At the DFT (r2SCAN) level, zinc in place of an ruthenium atom in amorphous Ru46W28N26 (mean value over the sites sampled) (remark: not checked against measurements; a learned potential made the glass; only 1 site gave a value; sites were chosen for an easy hop of the host's atom) shows an Em into a neighbouring V_Ru of 0.25 eV and an activation energy offset from ruthenium self-diffusion by vacancy hopping (migration energy difference minus vacancy binding energy) of -0.61 eV.
According to RPBE on r2SCAN geometries, V on Ru's site in amorphous Ru50Zr50 (mean over sites) (remark: not checked against measurements; a learned potential made the glass; some hops end in hardly any well; sites were chosen for an easy hop of the host's atom) has an Em into a neighbouring V_Ru of 1.19 eV.